Simulation summary

Crystal  Case  Theory  Result
α-cristobalite SiO2(101) with 4.9 single silanols per nm²  surface O atom (bonded to H and Si, and to B of the adsorbate; donating an H bond to O; 0.1 Å below the adsorbate-free surface's top heavy atom) beside intact adsorbed BI3, coverage 0.61 per nm²  r2SCAN+rVV10  bond length O-H 1.00 Å; bond length O-Si 1.72 Å; bond length O-B (to the adsorbate) 1.52 Å; hydrogen-bond length from H to its acceptor (donated to O) 1.78 Å
hydroxylated (001) surface of monoclinic HfO$_2$ with 7.6 bridging OH groups per nm²  O atom (bonded to H and C, and to Hf of the surface; donating an H bond to O) of intact adsorbed MeOH, 0.95 nm⁻² coverage  r2SCAN+rVV10  bond length O-H 0.99 Å; bond length O-C 1.44 Å; bond length O-Hf (to the surface) 2.36 Å; hydrogen-bond length from H to its acceptor (donated to O) 1.89 Å; height above the adsorbate-free surface's top heavy atom 0.8 Å